Task: estimate the r2SCAN result for an O atom (bonded to 2 In and 2 Zn; 3.05 Å from the defect) at interstitial H (charge -1; as a hydroxyl; nearest metals In at 2.5 Å, Zn at 2.6 Å, In at 2.6 Å, Ga at 2.8 Å and Zn at 2.8 Å) in amorphous phase of InGaZnO4 (3 K/ps quench) (remark: such values missed their lab check; a learned potential made the glass; it may ionize in a larger cell; metals trap two of the electrons, and in HSE06 such forms are almost never as stable as charge +1).
Answer: electric quadrupole coupling constant C_Q of the O-17 nucleus -1.64 MHz and quadrupolar asymmetry 0.16

Q: What does optB88-vdW//rev-vdW-DF2 give for the surface step CH3C(C)C(CH3)O* + O* → CH3C(C)C(CH2)O* + OH* on the (0001) face of ruthenium (remark: the same calculation in rev-vdW-DF2 missed its lab check; the barrier may be too low, as DFT didn't follow the whole path)?
A: The transition-state energy relative to the separately adsorbed reactants is 1.28 eV.

Task: estimate the r²SCAN+rVV10 result for the reaction H(g) → H(surface) on Si(100)-p(2×2) + 5.1 H/nm², adsorbed on the bare buckled-dimer surface (1.18 nm² cell) (remark: this method missed its lab check on metals).
Answer: mean ΔE_rxn from zero up to this coverage -3.40 eV

Q: What does optB88-vdW//r²SCAN+rVV10 give for the reaction TaCl5 → TaCl4* + Cl* at a full inhibitor layer of (dimethylamino)trimethylsilane (bound by SiMe3(NMe2) → SiC5H14N* + ½ H2; 2.0 per nm²) on clean W(110) (1.48 nm² cell) (remark: not checked against measurements; the inhibitors move aside, over an unknown barrier)?
A: The reaction energy with the products still adsorbed, referenced to the separated reactants is -3.00 eV.

Q: What does r2SCAN give for Si-terminated C54 TiSi2(010) with a flat, clean surface (cut with its top layer 0.72 Å above the next (Ti) layer, primitive surface cell, with a the shortest axis and c the longest) (remark: the bare face reconstructs in a wider cell)?
A: The top interlayer relaxation Δd12 (negative = contraction) is -17.3 %.

Task: estimate the RPBE//rev-vdW-DF2 result for decomposition of adsorbed SiHCH3 to adsorbed CH3 and adsorbed SiH on Co/Si-terminated CoSi(100).
Answer: barrier height from the adsorbed reactant to the transition state 1.09 eV

Task: estimate the rev-vdW-DF2 result for Co2(CO)8/CoSi2(111), clean surface, Si-Co-Si trilayer termination (coverage 0.91 per nm², intact) (remark: not checked against measurements; at best metastable, as a reacted form is lower in r2SCAN+rVV10).
Answer: ΔE_ads (negative means binding) -0.84 eV

Q: What does PBEsol on r²SCAN geometries give for the model's 3 Hf atoms bonded to six O in the monoclinic HfO2(010) in a stack of monoclinic HfO2(010) between Pt(111) electrodes (remark: atoms' shifts narrowly missed their lab check; one small model of the interface; the shift's zero is unsure by a few tenths of an eV; the frozen core made Hf's shifts 21% too large in test molecules)?
A: The site-averaged Hf 4f core-level binding-energy shift (initial-state approximation, referenced to the mean for monoclinic HfO2(010) sites 3 to 5.5 Å from the metal) is -0.37 eV, the minimum Hf 4f initial-state CLS relative to the average binding energy 3 to 5.5 Å from the metal in m-HfO2(010) is -0.65 eV and the highest initial-state ΔEB(Hf 4f) relative to the mean EB between 3 and 5.5 Å from the metal in monoclinic HfO2(010) is 0.00 eV.

Q: What does HSE06 give for oxygen vacancy with 2 incorporated fluorine atoms near the interface of amorphous Al2O3 on amorphous InGaZn4O7 (0.4 Å into the amorphous Al2O3 from interface 2) (remark: one site in one model; a nearby site is lower; a lower state of another sort isn't counted; includes a wider rearrangement of the stack; an unsure charge correction; a lower structure may be missing; not checked against measurements)?
A: The binding energy (positive if bound) relative to 2 separate atoms of interstitial F 3.7 Å into the amorphous Al2O3, Fermi level at the VBM of amorphous InGaZn4O7 is 1.11 eV, the E_bind (>0 if bound) with respect to 2 separate F_i at 3.7 Å inside a-Al2O3, EF at the a-InGaZn4O7 mid-gap is 3.04 eV and the binding energy (positive if bound) relative to 2 separate atoms of interstitial F 3.7 Å into the amorphous Al2O3, Fermi level at the CBM of amorphous InGaZn4O7 is 3.04 eV.

Q: What does r2SCAN give for diffusion of the Ge(Si)-Vac(Si) complex in zinc blende carborundum (path: the lowest for long-range travel, charge 0) (remark: not checked against measurements)?
A: The diffusion barrier is 4.69 eV, the migration volume (positive if pressure raises the barrier) is 10.8 Å3, the lowest slope of migration energy vs. tensile biaxial strain in the (001) plane among hop orientations is -331 meV/%, the highest slope of migration energy vs. tensile biaxial strain in the (001) plane among hop orientations is 34 meV/%, the (∂Em/∂ε)_min over orientations, uniaxial stress along [110], tension positive is -176 meV/% and the maximum strain derivative of the migration barrier over orientations, uniaxial stress along [110] (tensile strain positive) is 53 meV/%.

Q: What does r²SCAN+rVV10 give for a substrate-free film of 8 cation planes cut parallel to (100) from a halite-type MgO crystal (Fm-3m) (2×2 cell, with 2 × (O replaced by NH) on each face per 35 Å² cell) (remark: not checked against measurements)?
A: The interlayer spacing between cation layers 1 and 2 (numbered from the surface, averaged over both faces) is 2.074 Å, the interlayer spacing between cation layers 2 and 3 (numbered from the surface, averaged over both faces) is 2.100 Å, the interlayer spacing between cation layers 3 and 4 (numbered from the surface, averaged over both faces) is 2.090 Å and the interlayer spacing between cation layers 4 and 5 (numbered from the surface, averaged over both faces) is 2.094 Å.

Q: What does optB88-vdW on rev-vdW-DF2 geometries give for an ordered monolayer of the thiol C10H5F17S (R-SH → RS* + ½ H2, R = 1H,1H,2H,2H-perfluorodecyl) on clean Mo(110) (2.38 molecules per nm², 1 per cell) (remark: not checked against measurements; noisy by about 0.05 eV)?
A: The bare-substrate work function is 4.85 eV.

Task: estimate the DD-RSH-CAM result for a Ru substitutional on Al (RuAl) in ordered In0.75Al0.25As (P-43m) (an ordered alloy).
Answer: free-to-bound emission linewidth at room temperature (hole capture in charge state 0) 0.25 eV

Task: estimate the scalar-relativistic ωB97M-V result for the P + Cl system (two neutral atoms in free space) (lowest electronic state found, relative to the separate atoms) (remark: not checked against measurements).
Answer: two-body interaction energy at 0.45 Å separation 871.3 eV, two-body interaction energy at 0.5 Å separation 646.0 eV, two-body interaction energy at 0.6 Å separation 380.9 eV, two-body interaction energy at 0.7 Å separation 242.8 eV, two-body interaction energy at 0.8 Å separation 163.7 eV and two-body interaction energy at 0.9 Å separation 110.8 eV

Task: estimate the r²SCAN+rVV10 result for wz-AlN with a cation-site In concentration of 16.7% ((0001) film at 0% biaxial strain, one quasi-random Al40In8N48 cell) (remark: not checked against measurements).
Answer: piezoelectrically stiffened longitudinal sound velocity along the c axis 9.60 km s⁻¹

Q: What does transition-state theory on rev-vdW-DF2//r²SCAN+rVV10 give for the reaction O-[C4H12NSi]* + Ru(EtCp)(dmpd) → O-Ru(EtCp)* + [C4H12NSi]dmpd (Ru(EtCp)(dmpd) = (2,4-dimethylpentadienyl)(ethylcyclopentadienyl)ruthenium) at a full inhibitor layer of bis(dimethylamino)dimethylsilane (bound by SiMe2(NMe2)2 + H* → SiC4H12N* + C2H7N; 2.1 per nm²), less one molecule per cell, on amorphous SiO2 surface with an OH density of 4.1 nm⁻² (1.45 nm² cell, gas at 10 Pa) (remark: not checked against measurements; from a constrained structure, not a true saddle; one patch of a glass that a learned potential made; the reference layer relaxed to a lower form; the slab has a lower form; with estimated vibrations)?
A: The log10 k_fwd (k_fwd in s⁻¹, adsorbed reactant) at 250 °C is -21.6.

Q: What does r²SCAN+rVV10 give for the reaction PH3(g) → PH2* + H* (dissociative adsorption) at the two atoms of one dimer (bare Si and bare Si) on clean Si(001)-(2×1) with one Ga atom in the nearest equivalent top-layer site not bonded to the reaction site (2.36 nm² cell) (remark: this method missed its lab check on barriers; the adsorbed state is at another site)?
A: The activation energy with respect to the adsorbed reactant is 0.80 eV.

Task: estimate the ωB97M-V//r²SCAN+rVV10 result for a full inhibitor layer of trimethoxy(propyl)silane (bound by Si(nPr)(OMe)3 + H* → SiC5H13O2* + CH4O) on β-Si3N4(0001) with 6.0 OH and 6.0 NH per nm² (1.50 nm² cell, 2.0 molecules per nm²) (remark: r2SCAN+rVV10 missed its lab check on layers' densities and losses; the slab has a lower form; this layer may not form).
Answer: average reaction energy per molecule -0.99 eV and reaction energy for re-adsorption of the most weakly bound molecule -1.17 eV

Task: estimate the ωB97M-V/SMD//B3LYP-D4 with no outer waters result for aqueous [Ru(C6H5O7)(OH)(H2O)2]⁻ (octahedral, doublet, ligand bound by 1 alcohol O and 2 carboxyl O, protonated at carboxyl O; ligand, in any protonation state: citrate).
Answer: IAO charge on Ru 1.30 e, intrinsic atomic orbital charge on the citrate ligand -2.08 e, IAO charge on the hydroxide ligand -0.56 e, average IAO charge per water ligand 0.17 e, partial charge on the most positive H atom from intrinsic atomic orbital analysis 0.440 e and Ru spin population 0.87

Task: estimate the B3LYP-D4/C-PCM result for Si-N bond scission by aqueous NH3 in Si(NH2)3-N(SiH3)2 (a model cluster for Si3N4) (3 further explicit waters, etchant at 1 mol/L, associative path) (remark: this method missed its lab check; ωB97M-V's Si-N barriers are far below those from measured etch rates).
Answer: free energy difference at 25 °C between the two points that fix the ωB97M-V barrier (upper minus lower) 138.5 kJ mol⁻¹

Task: estimate the HSE06 result for a Ti vacancy defect next to an O vacancy defect (VTi–VO) in anatase titanium(IV) oxide (in its lowest form at each charge) (remark: not checked against measurements).
Answer: sensitivity of the defect formation energy to biaxial tensile strain in the (001) plane, charge state -2, electron chemical potential at the VBM -238 meV/%, rate of change of the formation energy with uniaxial-stress tensile strain along [100], q = -2, Fermi energy at the valence band edge, lowest value over orientations -113 meV/% and maximum strain derivative of the defect formation energy over orientations, uniaxial tension along [100], charge state -2, Fermi level at the VBM -76 meV/%

Task: estimate the HSE06 result for C on O's site next to C on O's site in beta-Ga2O3 (C2/m) (charge -1, spin 1/2, on the O site with 3 Ga at a mean 1.87 Å and the O site with 3 Ga at a mean 1.87 Å, about C2h symmetry, nucleus: C with 1 C at 1.47 Å and 3 Ga at 1.99 Å, part of the defect and with the most spin, mean of 2 alike).
Answer: smallest-magnitude principal component of the carbon-13 HFC tensor -14.4 MHz, ¹³C hyperfine principal value A2 (intermediate in magnitude) -15.0 MHz, ¹³C hyperfine tensor eigenvalue with the largest absolute value 69.2 MHz and core-polarization correction to the ¹³C Fermi-contact hyperfine coupling -31.1 MHz

Q: What does HSE06 on r²SCAN geometries give for a Ga atom (bonded to 4 O at 1.82 to 1.88 Å) in non-crystalline In–Ga–Zn oxide with [In]:[Ga]:[Zn] = 1:1:2 (defect-free, quenched sample 2) (remark: such values missed their lab check; a learned potential made the glass)?
A: The C_Q(⁷¹Ga) is 16.5 MHz.

Task: estimate the r2SCAN result for In-doped SiGe (F-43m, 3.7×10²⁰ cm⁻³, 1.56% of Ge sites substituted) (ordered alloy, periodic array of neutral dopants, at the undoped r2SCAN lattice, no spin-orbit coupling) (remark: the same calculation in HSE06 missed its lab check).
Answer: hole Drude effective mass 0.315 m_0 and unscreened Drude plasma energy 1.27 eV